{"formula": "CH3CCHC(CH2)O* + O* -> CH2CCHC(CH2)O* + OH* on Mo (110)", "xc": "r2SCAN+rVV10//rev-vdW-DF2", "remark": "the same calculation in rev-vdW-DF2 missed its lab check", "activation barrier with respect to the separately adsorbed reactants [eV]": 1.57}
{"formula": "reaction Ru(CH2CHCHCH2)(PhEt)* + O* → Ru(CH2CHCHCH)(PhEt)* + OH* on Ru(10-15)", "case": "PhEt: ethylbenzene", "xc": "r2SCAN+rVV10//rev-vdW-DF2", "remark": "the same calculation in rev-vdW-DF2 missed its lab check; a lower path, on which other bonds change too, may exist; a much lower path may exist; further bonds break past the saddle", "activation barrier with respect to the separately adsorbed reactants [eV]": 2.21}
{"formula": "elementary step Si2H6* + Cl* ⟶ SiH3SiH2* + HCl* on Cl-precovered Rh(111) at 6.0 Cl per nm²", "case": "1.01 nm² cell", "xc": "rev-vdW-DF2", "remark": "this method missed its lab check on clean surfaces' barriers; it may split as it lands; the path may rise further; only an estimate, as no saddle converged", "activation barrier with respect to the separately adsorbed reactants [eV]": 0.27}